Hf4GaC2 in P63/mmc, No. 194 | r²SCAN | bulk elastic modulus 151 GPa
Hf3Os3GeAs2 in P-62m, No. 189 | r²SCAN | bulk elastic modulus 230 GPa
BaEuF5 in C2/c, No. 15 | r²SCAN | bulk elastic modulus 73 GPa
CdZn4Te5 in P3m1, No. 156 | r²SCAN | bulk elastic modulus 47 GPa
ScV6Ge6 in P6/mmm, No. 191 | r²SCAN | bulk elastic modulus 154 GPa
Hg15Cd16CoO16Se16 in P1, No. 1 | r²SCAN | bulk elastic modulus 62 GPa
Zr12Sn3VO32 in I-42m, No. 121 | r²SCAN | bulk elastic modulus 225 GPa
low quartz (silicon dioxide) | r²SCAN | bulk elastic modulus 38 GPa; vs measured: bulk modulus = 38 GPa (quartz, 300 K)